DFT results

Calculations on the CrAl2 (001) surface (I41/amd, #141) (11.5 Å thick) with MACE-MPA-0 (machine-learned potential) yield a surface energy γ of 1.48 J/m2.
Calculations on the CsAuTeSe2 (001) surface (C2/c, #15) (7.3 Å thick) with r2SCAN yield a surface energy γ of 0.11 J/m2.
Calculations on the Ir2ZnGa (110) surface (P4/mmm, #123) (8.5 Å thick) with vdW-DF-C09 (remark: doubtful: it includes the strain energy of another functional's geometry) yield a surface energy γ of 2.48 J/m2.
Calculations on the (010) surface of Sc6Zn5Sn (Cmmm) (14.2 Å film) with r2SCAN+rVV10 yield a surface energy γ of 1.68 J/m2.
Calculations on the Nb4Au (100) surface (C2/m, #12) (20.2 Å thick) with PBEsol yield a surface energy γ of 3.30 J/m2.
Calculations on the MnPdGa2 (110) surface (P4/mmm, #123) (3.9 Å thick) with LDA (remark: doubtful: it includes the strain energy of another functional's geometry) yield a surface energy γ of 1.71 J/m2.
Calculations on the Sc3CuAl2 (101) surface (P4/mmm, #123) (12.3 Å thick) with vdW-DF3-opt2 (remark: doubtful: it includes the strain energy of another functional's geometry) yield a surface energy γ of 1.72 J/m2.
Calculations on the CaZr5N6 (010) surface (C2/m, #12) (4.9 Å thick) with PET-MAD-S 1.6 (machine-learned potential) yield a surface energy γ of 3.47 J/m2.
With vdW-DF2, we obtain for the (10-10) surface of Zr3IrNi2Zn3 (P-62m) (18.3 Å film) (remark: doubtful: it includes the strain energy of another functional's geometry) a surface energy γ of 1.56 J/m2.
Calculations on the ZrSb (010) surface (Cmcm, #63) (5.2 Å thick) with PBEsol yield a surface energy γ of 1.05 J/m2.
Calculations on the CsHO (100) surface (Pnma, #62) (6.6 Å thick) with HSE06 yield a surface energy γ of 0.15 J/m2.
With PET-OMat-S (machine-learned potential), we obtain for the CaMnRuSi2 (100) surface (I-4m2, #119) (4.0 Å thick) a surface energy γ of 1.61 J/m2.
Calculations on the (101) surface of Mg5Au3 (I4/mcm) (11.9 Å film) with PET-OMat-S (machine-learned potential) yield a surface energy γ of 0.80 J/m2.
With r2SCAN, we obtain for the FePd2Cu (110) surface (P4/mmm, #123) (7.7 Å thick) a surface energy γ of 1.78 J/m2.
With PET-OMat-S (machine-learned potential), we obtain for the PtCu2 (11-20) surface (P-3m1, #164) (4.0 Å thick) a surface energy γ of 1.83 J/m2.
With HSE06, we obtain for the CaPtP (11-20) surface (P63/mmc, #194) (4.0 Å thick) (remark: doubtful: it includes the strain energy of another functional's geometry) a surface energy γ of 1.14 J/m2.
With r2SCAN+rVV10, we obtain for the ScAgGa (11-20) surface (P63/mmc, #194) (8.9 Å thick) a surface energy γ of 1.63 J/m2.
Calculations on the RuZn3 (100) surface (I4/mmm, #139) (5.6 Å thick) with HSE06 (remark: doubtful: it includes the strain energy of another functional's geometry) yield a surface energy γ of 1.74 J/m2.
Calculations on the (110) surface of Ru2CoCuAl2 (P4/mmm) (8.2 Å film) with MACE-MPA-0 (machine-learned potential) yield a surface energy γ of 1.84 J/m2.
Calculations on the Ti2Ni2Ga (100) surface (P4/mbm, #127) (10.0 Å thick) with HSE06 (remark: doubtful: it includes the strain energy of another functional's geometry) yield a surface energy γ of 2.39 J/m2.
Calculations on the TiNi2Cu (001) surface (Pmmn, #59) (4.4 Å thick) with HSE06 (remark: doubtful: it includes the strain energy of another functional's geometry) yield a surface energy γ of 2.13 J/m2.
With r2SCAN+SOC, we obtain for the Sr2PdZn (11-20) surface (R3m, #160) (6.6 Å thick) (remark: doubtful: it includes the strain energy of another functional's geometry) a surface energy γ of 0.66 J/m2.
With EAM (force field), we obtain for the AgAl7 (11-20) surface (R-3m, #166) (4.3 Å thick) a surface energy γ of 1.12 J/m2.
With r2SCAN, we obtain for the Ti3V2N4 (001) surface (C2/m, #12) (18.6 Å thick) a surface energy γ of 2.70 J/m2.
With r2SCAN, we obtain for the ordered GaP0.5Sb0.5 (11-20) surface (P3m1, #156) (4.1 Å thick) a surface energy γ of 0.42 J/m2.
Calculations on the ScTiCo2 (110) surface (Fm-3m, #225) (4.3 Å thick) with r2SCAN (remark: doubtful: it includes the strain energy of another functional's geometry) yield a surface energy γ of 1.88 J/m2.
Calculations on the Ti6IrCo (100) surface (I4/mmm, #139) (4.3 Å thick) with PBEsol yield a surface energy γ of 1.99 J/m2.
With r2SCAN, we obtain for the (001) surface of LaIrIn4 (Pmma) (22.3 Å film) a surface energy γ of 0.88 J/m2.
Calculations on the Heusler TiNi2Sn (110) surface (4.3 Å thick) with WC (remark: doubtful: it includes the strain energy of another functional's geometry) yield a surface energy γ of 1.77 J/m2.
Calculations on the (101) surface of Sr4Zn (I4/m) (3.7 Å film) with WC (remark: doubtful: it includes the strain energy of another functional's geometry) yield a surface energy γ of 0.73 J/m2.
Calculations on the MnPd4 (001) surface (I4/m, #87) (7.8 Å thick) with PET-OMat-S (machine-learned potential) (remark: not the ground state) yield a surface energy γ of 1.54 J/m2.
Calculations on the (100) surface of RbNa2AuO2 (Pnnm) (11.2 Å film) with HSE06 yield a surface energy γ of 0.55 J/m2.